Simulation summary

According to DFT-PBEsol, BaLa5Sb6 (space group C2/m) has an electronic DOS in a window of about ±0.4 eV centered on the Fermi energy of 0.542 states/eV per atom, a Voigt–Reuss–Hill shear modulus of 22.45 GPa, an E_Hill of 58.75 GPa, a polycrystalline Poisson's ratio ν (Hill average) of 0.308, an aggregate compressional wave velocity V_P of 3.609 km/s and a polycrystalline transverse sound velocity of 1.900 km/s. At the DFT-PBEsol level, a neutral Zn vacancy (site 3 of 3) in Sr2Zn4GaSn3 (space group P-4m2) (30-atom cell) shows an electronic DOS in a window of about ±0.4 eV centered on the Fermi energy of 0.317 states/eV per atom. At the HISS level, In_Au (site 2 of 3) in AgAu₄Ga₃La₂ (space group C222) (on 1 of 12 sublattice sites) shows an electronic DOS in a window of about ±0.4 eV centered on the Fermi energy of 0.424 states/eV per atom. According to HSEsol, Al₂Cu₂HfPd₂Zr (space group P-4m2) has an electronic DOS in a window of about ±0.4 eV centered on the Fermi energy of 0.309 states/eV per atom. According to DFT-PBEsol, Ga_Si (5-fold site) in IrSi₃Th (space group I4mm) (doped with 3.7% gallium, biaxially strained by -2% in the ordered crystal's own (001) plane) has an electronic DOS in a window of about ±0.4 eV centered on the Fermi energy of 0.395 states/eV per atom. At the r2SCAN+D3(BJ)-ATM level, neutral Hf_V (site 2 of 2) in Ga₆HfV₆ (space group Immm) (26-site supercell) shows an electronic DOS in a window of about ±0.4 eV centered on the Fermi energy of 0.766 states/eV per atom. At the r2SCAN+SOC level, neutral v_Pt in Ge₂Pt (space group P-1) (36-site supercell) shows an electronic DOS in a window of about ±0.4 eV centered on the Fermi energy of 0.397 states/eV per atom. At the DFT-PBEsol level, F_O (next to 1 Cr, 2 Ni and 1 Zn) in CrNiO₄Zn (space group Imma) (on 1 of 16 sublattice sites) shows an electronic DOS in a window of about ±0.4 eV centered on the Fermi energy of 0.411 states/eV per atom, a spin polarisation in the vicinity of the Fermi level of 91.55 %, a total spin magnetic moment of the cell of 17 μ_B and a maximum local spin moment of 2.279 μ_B.